Calculated properties

Within HISS, a Si dangling bond (backed by three C) with added F near the interface of SiO2 on the polar faces of 4H-SiC (model 3) (0.7 Å into the 4H-SiC from interface 1, the Si face, (0001), of 4H-SiC against SiO2) (remark: one site in one model; the site was built around H, so may be tight; a lower structure may be missing; not checked against measurements) is found to have a binding energy (positive if bound) relative to a free F atom (charge 0 before and after) of 6.60 eV, a binding energy (positive if bound) relative to a free F atom (Fermi level at the VBM of 4H-SiC) of 4.78 eV, a binding energy (positive if bound) relative to a free F atom (Fermi level at mid-gap of 4H-SiC) of 6.60 eV and a binding energy (positive if bound) relative to a free F atom (Fermi level at the CBM of 4H-SiC) of 6.24 eV.
Within HSE06, N_O+F near the a-SiO2/a-InGaZnO4 interface (model 2) (6.4 Å into the amorphous InGaZnO4 from interface 1) (remark: one site in one model; a nearby site is lower; a lower state of another sort isn't counted; includes a wider rearrangement of the stack; not checked against measurements) is found to have a binding energy (positive if bound) relative to a free F atom (charge +1 before and after) of 3.37 eV.